| Formula | Space group | Functional | Mean Bader charge (Ho) [e] | Mean Bader charge (Co) [e] | Mean Bader charge (In) [e] |
|---|---|---|---|---|---|
| HoCo2In | #51 | r2SCAN | 1.45 | -0.41 | -0.63 |